Q: What does ωB97M(2) with measured sublimation enthalpies give for the reaction MoO2F2(g) + SiH(CH3)3(g) → Mo(s) + SiF2(g) + 2 CO(g) + 7/2 H2(g) + CH3(g) (remark: the same calculation in ωB97M-V missed its lab check)?
A: The ΔH_r at 298 K is 4.77 eV.

Task: estimate the ωB97M(2) with measured sublimation enthalpies result for the reaction Ru(Me-amd)2(CO)2(g) → Ru(s) + 2 CH3NC(CH3)NCH2(g) + 2 CO(g) + H2(g) (Me-amd: N,N'-dimethylacetamidinate) (remark: the same calculation in ωB97M-V missed its lab check).
Answer: ΔH_r at 298 K 3.92 eV